Within PBEsol, MgMn3SeSTe2 (Pm, #6) (on the lattice of MgCd3SeSTe2) (remark: without LO-TO splitting) is found to have a highest Γ-point phonon frequency of 248 1/cm.